Calculated properties

Crystal & Case & Method & Remark & Result \\
\hline
the aqueous cleavage of the Si-O bond of Si(OSiH3)(OH)2-OH (a cluster model of SiO2) by F⁻ with NH4⁺ & 3 further explicit waters, etchant at 1 mol/L, its parts already together, associative path & ωB97M-V/C-PCM//B3LYP-D4 & this method missed its lab check & free energy of the pre-reaction complex with respect to the isolated reactants at 25 °C 8.5 kJ mol⁻¹; free energy of the Si–F bond-forming transition state TS1 relative to the isolated reactants at 25 °C 39.8 kJ mol⁻¹; G$_{rel}$ of the 1st intermediate (adduct, T = 25 °C, referenced to separated reactants) 16.5 kJ mol⁻¹; G$_{rel}$ of the 2nd TS (2 H transfers, T = 25 °C, zero at isolated reactants) 48.7 kJ mol⁻¹; Gibbs energy ΔG of the 2nd intermediate (addition complex) relative to the infinitely separated reactants at 25 °C 44.5 kJ mol⁻¹; G(TS3, Si-O breaking + H transfer) − G(separated reactants) at 25 °C 47.1 kJ mol⁻¹ \\
cleavage of the Ge-H bond of GeH(SiH$_{3}$)$_{2}$-H (a cluster model of SiGe) by OH⁻ with N(CH$_{3}$)$_{4}$⁺ in aqueous solution & with 3 extra waters treated explicitly, 1 mol L⁻¹ preassembled etchant, direct pathway involving no adduct & r2SCAN-D4/SMD//B3LYP-D4 & this method missed its lab check & free energy of the pre-reaction complex with respect to the isolated reactants at 25 °C 27.7 kJ mol⁻¹; Gibbs energy with respect to the infinitely separated reactants of the intermediate with the bond cleaved and a new group attached to the centre at 25 °C 106.3 kJ mol⁻¹; TS2 free energy referenced to the free reactants (H-transfer step, T = 25 °C) 100.8 kJ mol⁻¹; ΔG$_{PC}$ relative to isolated reactants (T = 25 °C) 14.1 kJ mol⁻¹ \\
Sc-N hydrolysis step in acidic wet etching of ScN (modeled by the Sc(OH)F(H$_{2}$O)-NHSc(OH)$_{2}$(H$_{2}$O) cluster) with aqueous H$_{3}$O⁺ & hydrolytic pathway, 1 M etchant, 3 added explicit waters & r2SCAN-D4/SMD//B3LYP-D4 & this method missed its lab check; includes the metal's uptake of water; the metal may hold too few waters; forms with a further bridge, which can be much lower, were left out & free energy of the pre-reaction complex with respect to the isolated reactants at 25 °C -120.1 kJ mol⁻¹; TS ΔG relative to infinitely separated reactants, Sc-N cleavage and H transfer, 25 °C -70.3 kJ mol⁻¹; ΔG$_{PC}$ relative to isolated reactants (T = 25 °C) -179.7 kJ mol⁻¹ \\
hydrolytic cleavage of the Si-C bond in aqueous Si(OH)$_{3}$-CH$_{3}$ (a cluster representing a low-k OSG dielectric) & direct path (no adduct), 1 extra explicit water, pure water & r2SCAN-D4/SMD//B3LYP-D4 & this method missed its lab check & free energy of the pre-reaction complex with respect to the isolated reactants at 25 °C 9.5 kJ mol⁻¹; relative free energy of the transition state with respect to the separated reactants, Si-O forms, Si-C breaks and H transfers, 25 °C 189.8 kJ mol⁻¹; ΔG$_{PC}$ relative to isolated reactants (T = 25 °C) -78.9 kJ mol⁻¹ \\
the aqueous cleavage of the Si-O bond of SiF3-OSi(OH)3 (a cluster model of SiO2) by H3PO4 & no further explicit waters, etchant at 1 mol/L, associative path & ωB97M-V/SMD//B3LYP-D4 & this method missed its lab check & free energy of the pre-reaction complex with respect to the isolated reactants at 25 °C 9.3 kJ mol⁻¹; free energy of the Si–O bond-forming transition state TS1 relative to the isolated reactants at 25 °C 16.4 kJ mol⁻¹; G$_{rel}$ of the 1st intermediate (adduct, T = 25 °C, referenced to separated reactants) 10.4 kJ mol⁻¹; Gibbs energy ΔG of the 2nd intermediate (addition complex) relative to the infinitely separated reactants at 25 °C 45.8 kJ mol⁻¹; relative Gibbs energy of TS3 (Si-O scission, 25 °C, separated reactants = 0) 56.2 kJ mol⁻¹; ΔG$_{PC}$ relative to isolated reactants (T = 25 °C) 36.4 kJ mol⁻¹ \\
aqueous cleavage of the Si-H bond of Si(OH)3-H by F⁻ with NH4⁺ & 3 additional explicit water molecules, 1 M preassociated etchant, associative pathway & PBE0-D3(BJ)/SMD//B3LYP-D4 & this method missed its lab check & free energy of the pre-reaction complex with respect to the isolated reactants at 25 °C 7.2 kJ mol⁻¹; free energy of the Si–F bond-forming transition state TS1 relative to the isolated reactants at 25 °C 36.6 kJ mol⁻¹; Gibbs energy of the addition intermediate at 25 °C measured from the isolated reactants 28.2 kJ mol⁻¹; Gibbs energy change from the separated reactants to transition state 2 (Si–H bond scission accompanied by hydrogen transfer) at 25 °C 69.8 kJ mol⁻¹; ΔG$_{PC}$ relative to isolated reactants (T = 25 °C) -63.3 kJ mol⁻¹ \\
aqueous-phase oxidation of SiH$_{2}$-Si at its Si-Si bond (edge site, H-passivated Si10 cluster, (100) model) by H$_{2}$O$_{2}$ with HCl & one-step oxidation by 1 molar preassociated etchant with 3 added explicit waters & LC-ωPBE-D3(BJ)/SMD//B3LYP-D4 & this method missed its lab check & free energy of the pre-reaction complex with respect to the isolated reactants at 25 °C 24.0 kJ mol⁻¹; transition-state Gibbs free energy relative to separated reactants, formation of 2 Si-O bonds with Si-Si and O-O cleavage and 2 H transfers at 25 °C 148.9 kJ mol⁻¹; ΔG$_{PC}$ relative to isolated reactants (T = 25 °C) -441.1 kJ mol⁻¹ \\
the aqueous cleavage of the Si-N bond of Si(SiH3)2(NH2)-NHSiH3 (a cluster model of silicon-rich nitride) by HF & 3 further explicit waters, etchant at 1 mol/L, associative path & ωB97M-V/SMD//B3LYP-D4 & this method missed its lab check & free energy of the pre-reaction complex with respect to the isolated reactants at 25 °C 8.0 kJ mol⁻¹; free energy of the Si–F bond-forming transition state TS1 relative to the isolated reactants at 25 °C 14.5 kJ mol⁻¹; G$_{rel}$ of the 1st intermediate (adduct, T = 25 °C, referenced to separated reactants) -33.0 kJ mol⁻¹; G$_{rel}$ of the 2nd TS (2 H transfers, T = 25 °C, zero at isolated reactants) 39.0 kJ mol⁻¹; Gibbs energy ΔG of the 2nd intermediate (addition complex) relative to the infinitely separated reactants at 25 °C -3.1 kJ mol⁻¹; ΔG$_{PC}$ relative to isolated reactants (T = 25 °C) -58.0 kJ mol⁻¹ \\